First-principles data

When monoclinic chromium diarsenide (space group No. 12) ([001] axis strained uniaxially by +3%) is calculated with HSE06, the density of states within about 0.2 eV of the Fermi energy is 0.098 states/eV per atom, the E(ε) − E(0) is 10.52 meV per atom and the uniaxial stress (+ tensile, − compressive) is 7.767 GPa. When SrPt2Zn3 (space group P6/mmm) is calculated with HSE06, the density of states within about 0.2 eV of the Fermi energy is 0.319 states/eV per atom. When cubic InAuMg₂ (space group No. 225) is calculated with PBEsol, the density of states within about 0.2 eV of the Fermi energy is 0.319 states/eV per atom, the elastic stiffness constant C11 is 65.38 GPa, the elastic stiffness constant C12 is 66.12 GPa, the elastic stiffness constant C44 is 33.50 GPa, the orientationally averaged unscreened plasma frequency is 8.613 eV and the bulk resistivity × MFP, directional mean is 8.763 10⁻¹⁶ Ω m². We ran HSE06 on BaLaSn2O6 (space group Fm-3m) (remark: doubtful: the average over energy may be far from the value at the Fermi level itself, and can even change the other way) and found that its density of states within about 0.2 eV of the Fermi energy is 0.172 states/eV per atom. When tetragonal Al₅CoLa (space group No. 123) (external pressure of 4.5 GPa) is calculated with M11-L, the density of states within about 0.2 eV of the Fermi energy is 0.260 states/eV per atom. When ZrMoN (space group P4/nmm) is calculated with optB88-vdW, the density of states within about 0.2 eV of the Fermi energy is 0.429 states/eV per atom. When tetragonal Pt₂MgSi (space group No. 139) is calculated with SCAN+rVV10, the density of states within about 0.2 eV of the Fermi energy is 0.507 states/eV per atom and the Fermi velocity averaged over the Fermi surface is 4.859 10⁵ m/s. We ran vdW-DF3-opt1 on Sc2ZrO (space group P63/mmc) and found that its density of states within about 0.2 eV of the Fermi energy is 0.779 states/eV per atom.